With DFT-LDA, we obtain for a Li atom occupying an Au lattice site (Li<sub>Au</sub>) in L12 AuCu<sub>3</sub> [Pm-3m] (site fraction 1/8) a density of states within about 0.4 eV of the Fermi level of 0.287 states/eV per atom.

Calculations on a neutral Cu vacancy (7-fold site) in Ca3Cu7Ga2 [C2/m] (36-atom cell, from the pure elements) with MACE-MPA-0 (machine-learned potential) yield a formation energy of 0.73 eV.

With DFT (PBEsol), we obtain for the PtGeSb(0 0 1) surface [P2<sub>1</sub>/c] (11.7 Å thin film) a density of states within about 0.2 eV of the Fermi level of 0.309 states/eV per atom.

Calculations on the Y<sub>3</sub>Ru<sub>2</sub>In(1 0 1) surface [P4/mmm] (9.8 Å thin film) with r2SCAN meta-GGA yield a surface energy of 1.64 J/m².

Calculations on the Ti<sub>2</sub>ZnN MAX phase(10-10) surface (12.9 Å thin film) with DFT (PBEsol) yield a work function of 3.95 eV.

With EAM (force field), we obtain for Ni<sub>8</sub>CuAu [C2/m] a bulk modulus of 161 GPa.

Calculations on a N atom occupying a C lattice site (N<sub>C</sub>) (site 2 of 3) in Ti<sub>4</sub>VAl<sub>2</sub>C<sub>3</sub> [R3m] (site fraction 1/12) with DFT (PBEsol) yield a density of states within about 0.4 eV of the Fermi level of 0.398 states/eV per atom.

Calculations on a Br atom occupying a Cl lattice site (Br<sub>Cl</sub>) in ThSe<sub>2</sub>Cl<sub>2</sub> [C2/m] (site fraction 1/12) with mTASK yield a calculated widest gap near the Fermi level of 2.101 eV and a calculated gap between filled and empty levels of 2.101 eV.

With PET-OMat-S (machine-learned potential), we obtain for the (111) surface of antifluorite Mg2Ge [Fm-3m] (3.7 Å film) a surface energy of 0.57 J/m².

Calculations on Nb<sub>2</sub>Co<sub>3</sub>Sn [P6<sub>3</sub>/mmc] with DFT-LDA yield a density of states within about 0.4 eV of the Fermi level of 1.391 states/eV per atom.

With MACE-MPA-0 (machine-learned potential), we obtain for Nd<sub>2</sub>Al<sub>2</sub>SiGe<sub>3</sub> [P3m1] a formation energy of -0.50 eV per atom.

Measurements on undoped MgGeP2 (sphalerite, F-43m) find a band gap of 2.0 eV. Calculations on a Mn atom occupying a Ge lattice site (Mn<sub>Ge</sub>) in chalcopyrite magnesium germanium diphosphide (site fraction 1/8) with HSE06 hybrid DFT yield a calculated widest gap near the Fermi level of 0.949 eV, a calculated gap between filled and empty levels of 0.000 eV, a net spin moment of the cell of 3 μB and a largest spin moment on one atom of 3.639 μB.